Simulation summary

Q: What does r2SCAN + transition-state theory give for H at an interstitial site in amorphous Ga-Zn oxide (Ga:Zn = 5:1 at. ratio) (structure 1, 174 atoms per cell) (remark: a learned potential made the glass; not checked against measurements)?
A: The isotope ratio of diffusion coefficients D_H/D_D at T = 100 °C is 1.1, the isotope ratio of diffusion coefficients D_H/D_D at T = 200 °C is 1.1, the isotope ratio of diffusion coefficients D_H/D_D at T = 300 °C is 1.2 and the isotope ratio of diffusion coefficients D_H/D_D at T = 400 °C is 1.2.